First-principles data

Within PBEsol on HSE06 geometries, a substitutional P impurity at the N site (P_N) in AlN (aluminum nitride) (charge +1, spin 1/2, about C3v symmetry, nucleus: Al with 4 N at 1.90 to 1.91 Å, 3.1 Å from the atom with the most spin) is found to have a quadrupole coupling constant C_Q(²⁷Al) of 1.17 MHz and a Voronoi spin population of the atom of 0.003 electrons. A Cu interstitial (Cu_i) in alpha-alumina (charge +3, spin 1, about S6 symmetry, nucleus: Al with 6 O at 1.80 to 1.98 Å, 2.28 Å from the atom with the most spin, mean of 2 alike) was studied in HSE06 hybrid DFT, where its quadrupole coupling constant C_Q(²⁷Al) equals -0.72 MHz, its asymmetry parameter of the electric-field-gradient (EFG) tensor equals 0.00, its Voronoi spin population of the atom equals -0.006 electrons, its s contribution to the site's PAW-sphere spin magnetisation equals -0.001 electrons, its l = 1 component of the spin population in the atom's PAW sphere equals -0.002 electrons and its atomic d spin population ρ_d (PAW sphere) equals -0.001 electrons.